r²SCAN run on CsTi2Te3 (space group Cmcm) finished: ΔHf = -0.95 eV atom⁻¹
r²SCAN+rVV10 run on orthorhombic V2TeSeI2 (space group Imm2) finished: ΔHf = -0.74 eV atom⁻¹